r²SCAN run on MgO12Pu3Rb4 (space group Im-3m) finished: site-projected magnetic moment of Pu = 2.02 μB
r2SCAN+rVV10 run on Br6GaPaRb (space group P-31c) finished: site-projected magnetic moment of Pa = 0.97 μB
r²SCAN run on MnFe4 (space group I4/m) finished: site-projected magnetic moment of Mn = 3.51 μB, site-projected magnetic moment of Fe = 2.83 μB
r²SCAN run on NpOSe (space group P4/nmm) finished: site-projected magnetic moment of Np = 2.74 μB, site-projected magnetic moment of O = -0.05 μB, site-projected magnetic moment of Se = -0.13 μB